Computed values

We ran DFT-HSE06 on LuZnHfN3 (R3m) and found that its calculated band-gap energy is 2.41 eV. When NbRhGe (110) (F-43m) is calculated with DFT-r2SCAN, the surface energy is 2.38 J/m2. When SrNiC2 (P4_1) (temperature: 600, bands: hse06, carriers: electrons, doping: 19) is calculated with r2SCAN's bands fitted to HSE06's (with spin-orbit coupling), the energy gap E_g of the band structure used, at the HSE06+SOC level is 1.24 eV. We ran DFT-r2SCAN on YIrS3 (Pnma) and found that its total magnetic moment per atom is 0.00 μB per atom. When Nb2ON2F (Cmmm) (wavelength: 633, thickness: 10) is calculated with DFT-PBEsol, the reflectance contrast between polarisations at 633 nm is 7 points, the ⟨σ_abs⟩/V over the 400–700 nm band for a small sphere in H₂O is 10.0 μm² per μm³, the ⟨σ_abs⟩/V over the 700–1350 nm band for a small sphere in H₂O is 20.6 μm² per μm³ and the imaginary part of the interband dielectric function averaged over 800–2500 nm is 5.8. When Ag2ZnSiTe4 (I-4) is calculated with DFT-HSE06, the calculated direct gap E_g^dir is 1.52 eV. When indium nitride (P4_2/mnm) is calculated with DFT-r2SCAN, the total magnetic moment per atom is 0.00 μB per atom. We ran r2SCAN+U on Fe2O3 (Imm2) and found that its mass density is 3.27 g/cm3 and its ΔE vs. competing phases is 160 meV/atom. Experiment gives Fe2O3 (hematite, R-3c) a density of 5200 kg/m³ (293 K).